Computed values

V3CAs (Cmcm)
functional: DFT-r2SCAN
ρ: 6.65 g cm⁻³
atomisation energy per atom: 5.50 eV atom⁻¹
DOS at E_F: 0.66 per eV per atom

monoclinic WO2(TeO3) (C2)
functional: r²SCAN+D4
ρ: 6.84 g cm⁻³
E_hull (compound itself excluded from the hull): 31 meV per atom

triclinic Ca2MnSbO6 (P-1)
functional: r²SCAN+U+rVV10
ρ: 5.04 g cm⁻³
E_hull (compound itself excluded from the hull): -15 meV per atom

Rb3Na2H5 (Immm)
functional: DFT-r2SCAN
ρ: 2.54 g cm⁻³
E_hull (compound itself excluded from the hull): 26 meV per atom
atomisation energy per atom: 1.85 eV atom⁻¹

NiAs-type TiSb (P63/mmc)
functional: DFT-r2SCAN
ρ: 6.39 g cm⁻³
atomisation energy per atom: 4.18 eV atom⁻¹
DOS at E_F: 0.83 per eV per atom

orthorhombic Ca2CrAs2 (Ibam)
functional: DFT-r2SCAN
ρ: 3.87 g cm⁻³
atomisation energy per atom: 3.68 eV atom⁻¹

BiTeBr (Pnma)
functional: r²SCAN+rVV10
ρ: 6.87 g cm⁻³
E_hull (compound itself excluded from the hull): 28 meV per atom
atomisation energy per atom: 2.70 eV atom⁻¹
experimental value: BiTeBr (P3m1): density = 6.65 g/cm³

triclinic BiCoF6 (P-1)
functional: r²SCAN+U
ρ: 5.38 g cm⁻³